{"compound": "Ca11Si4O18S", "space_group": "I4/mmm, #139", "method": "DFT (r2SCAN)", "powder d_eff [pm/V]": 0.00, "max. d_SHG (all polarizations parallel) [pm/V]": 0.00}
{"compound": "CuInTeS", "space_group": "R3m", "system": "electrons", "method": "r²SCAN + SOC", "remark": "The undoped crystal's own electrons and holes change the coefficient by 10 μV/K or more up to 10²⁰ per cm³ at 300 K, up to 10²¹ at 600 K and up to 10²¹ at 900 K, and the second set's often at heavier doping and lower temperature too. Those values hang on the overlap, and on giving electrons and holes the same relaxation time. r2SCAN can close a real gap. HSE06 gives these bands no gap", "peak thermoelectric power factor per relaxation time at room temperature [×10¹⁰ W/(m K² s)]": 8.0, "peak thermoelectric power factor per relaxation time at 600 K [×10¹⁰ W/(m K² s)]": 20, "peak thermoelectric power factor per relaxation time at 900 K [×10¹⁰ W/(m K² s)]": 29}
{"compound": "CaFeTeO6", "space_group": "P312, #149", "method": "r²SCAN+U", "remark": "Force constants that were fitted to randomly displaced supercells do give a clearly imaginary mode, which these waves may have missed", "per-axis rms displacement of Ca atoms from equilibrium at 0 K [Å]": 0.049, "per-axis rms displacement of Fe atoms from equilibrium at 0 K [Å]": 0.038, "per-axis rms displacement of Te atoms from equilibrium at 0 K [Å]": 0.031, "per-axis rms displacement of O atoms from equilibrium at 0 K [Å]": 0.056}
{"compound": "SrZn2WN4", "space_group": "I-42m, #121", "system": "at T = 600 K", "method": "DFT (r2SCAN)", "lattice thermal conductivity κ_L of an individual 100 nm crystallite along the a axis [W/m·K]": 3.1, "lattice thermal conductivity κ_L of an individual 100 nm crystallite along the b axis [W/m·K]": 3.1, "lattice thermal conductivity κ_L of an individual 100 nm crystallite along the c axis [W/m·K]": 2.1}
{"compound": "MgAlCrS4", "space_group": "Imma, #74", "method": "r²SCAN and PBEsol+U", "electronic dielectric constant": 6.83, "ionic dielectric constant": 3.97, "refractive index": 2.61, "refractive index anisotropy (Δn)": 0.175, "optical reflectivity at photon energies below E_g": 0.199, "electronic polarizability [Å³ per formula unit]": 20.8}
{"compound": "InRuO4", "space_group": "P2/c, #13", "system": "at T = 300 K", "method": "DFT (r2SCAN)", "third-order anharmonic force in classically sampled thermal configurations as a percent of the harmonic force": 15, "Γ_4ph as a percentage of Γ_total for heat-carrying phonons": 4, "coherences' conductivity κ_C as a percentage of total lattice thermal conductivity": 2}
{"compound": "Ti(AsO4)F", "space_group": "C2/c, #15", "system": "at T = 300 K", "method": "DFT (r2SCAN)", "lattice thermal conductivity (κ_l) along [100] [W/m·K]": 7.4, "lattice thermal conductivity along the b axis [W/m·K]": 2.9, "lattice thermal conductivity along [001] [W/m·K]": 7.0}
{"compound": "Na3BiO(OH)4·2H2O", "space_group": "P-1, #2", "system": "holes", "method": "r²SCAN + SOC", "remark": "The holes are so heavy that they may hop rather than move in bands, which the calculation assumes", "thermoelectric power (TEP) at room temperature with doping of 1e+18 per cubic centimetre [μV K⁻¹]": 768, "thermoelectric power (TEP) at room temperature with doping of 1e+19 per cubic centimetre [μV K⁻¹]": 570, "thermoelectric power (TEP) at room temperature with doping of 1e+20 per cubic centimetre [μV K⁻¹]": 371, "thermoelectric power (TEP) at room temperature with doping of 1e+21 per cubic centimetre [μV K⁻¹]": 173}
{"compound": "BaAg2SiS4", "space_group": "I222, #23", "method": "DFT (r2SCAN)", "remark": "signs depend on the cell's orientation", "electronic contribution to the Pockels coefficient r52 [pm/V]": 0.79, "electronic contribution to the Pockels coefficient r41 [pm/V]": 0.81, "electronic contribution to the Pockels coefficient r63 [pm/V]": 0.71}
{"compound": "YbBi2O4Br", "space_group": "P4/mmm", "method": "r²SCAN and PBEsol+U", "electronic dielectric constant": 6.09, "ionic dielectric constant": 16.2, "refractive index": 2.47, "refractive index anisotropy (Δn)": 0.156, "optical reflectivity at photon energies below E_g": 0.179, "electronic polarizability [Å³ per formula unit]": 20.6}
{"compound": "BaCu2SiS4", "space_group": "I222", "method": "DFT (r2SCAN)", "position of the strongest Raman peak [cm⁻¹]": 380, "percentage of the total Raman spectral area in the strongest line": 44, "Raman efficiency (strongest line) [×10⁻⁹ per cm per sr]": 780, "Raman scattering efficiency dS/dΩ summed over all modes [×10⁻⁹ per cm per sr]": 1800, "average electronic dielectric constant": 5.55}
{"compound": "monoclinic Cu2SiS3", "space_group": "Cc, #9", "system": "holes", "method": "HSE06 + SOC", "peak thermoelectric power factor per relaxation time at room temperature [×10¹⁰ W/(m K² s)]": 16, "peak thermoelectric power factor per relaxation time at 600 K [×10¹⁰ W/(m K² s)]": 38, "peak thermoelectric power factor per relaxation time at 900 K [×10¹⁰ W/(m K² s)]": 54}
{"compound": "In2SnO5", "space_group": "Cmcm, #63", "system": "electrons", "method": "HSE06 + SOC", "thermoelectric power (TEP) at 900 K with doping of 1e+18 per cubic centimetre [μV K⁻¹]": -457, "thermoelectric power (TEP) at 900 K with doping of 1e+19 per cubic centimetre [μV K⁻¹]": -263, "thermoelectric power (TEP) at 900 K with doping of 1e+20 per cubic centimetre [μV K⁻¹]": -101}
{"compound": "InAlS3", "space_group": "Cmc21, #36", "system": "holes", "method": "HSE06 + SOC", "peak thermoelectric power factor per relaxation time at room temperature [×10¹⁰ W/(m K² s)]": 14, "peak thermoelectric power factor per relaxation time at 600 K [×10¹⁰ W/(m K² s)]": 35, "peak thermoelectric power factor per relaxation time at 900 K [×10¹⁰ W/(m K² s)]": 53}
{"compound": "GaOF", "space_group": "P41212, #92", "method": "DFT (r2SCAN)", "remark": "signs depend on the cell's orientation", "piezoelectric stress coefficient e14 [C/m²]": 0.05}
{"compound": "beta′-Mg9Si5", "system": "electrons", "method": "r²SCAN + SOC", "remark": "The undoped crystal's own electrons and holes change the coefficient by 10 μV/K or more up to 10¹⁹ per cm³ at 300 K, up to 10²⁰ at 600 K and up to 10²⁰ at 900 K, and the second set's often at heavier doping and lower temperature too. Those values hang on the gap, and on giving electrons and holes the same relaxation time. r2SCAN usually makes a gap too narrow. HSE06 gives these bands a gap of 0.17 eV", "thermoelectric power (TEP) at 600 K with doping of 1e+18 per cubic centimetre [μV K⁻¹]": -49, "thermoelectric power (TEP) at 600 K with doping of 1e+19 per cubic centimetre [μV K⁻¹]": -107, "thermoelectric power (TEP) at 600 K with doping of 1e+20 per cubic centimetre [μV K⁻¹]": -174, "thermoelectric power (TEP) at 600 K with doping of 1e+21 per cubic centimetre [μV K⁻¹]": -61}